First-principles data

Compound  Space group  System  Theory  Remark  Result
NdRu2Ge2  I4/mmm  -  MACE-MPA-0 (machine-learned potential)  -  E_form -0.67 eV per atom
Ti₂VSi₂  P4/mbm  -  PET-OMat-S (machine-learned potential)  -  E_form -0.71 eV per atom
ScSeS  P-1  -  SevenNet-0 (machine-learned potential)  -  E_form -1.50 eV per atom
Ti₄C₂SbP  P6̄m2  neutral P-site vacancy, 32-atom cell, from the pure elements  LDA  doubtful: it includes the strain energy of another functional's geometry  energy of formation 3.05 eV
Lu₂SnCl₂  P3̄m1  ultrathin sheet, 1 layer  PET-OMAD-S (machine-learned potential)  doubtful: it includes the strain energy of another functional's geometry  E_form -1.36 eV per atom
Ba₄Ag₂O  P2₁/m  neutral Ba-site vacancy (14-fold site), 28-atom cell, from the pure elements  GGA-PBEsol  -  energy of formation 1.83 eV
Ga2Al10As3P5Sb4  Cm  -  optPBE-vdW  -  mean atomic volume 24.7 Å^3/atom
Ta₆AgAu₃  Amm2  -  GGA-PBEsol  doubtful: it relaxed to a cell whose proportions differ from the given one's by over 8%  electronic DOS in a window of about ±0.4 eV centered on the Fermi energy 0.588 states/eV per atom; G_VRH 75.15 GPa; E_Hill 201.3 GPa; max. Γ phonon freq. (computed cell) 182.8 1/cm; mixing energy relative to Ta₃Ag₂ and Ta₃Au₂ in the I4/mmm structure -4.518 meV/atom; Poisson's ratio (Hill) 0.339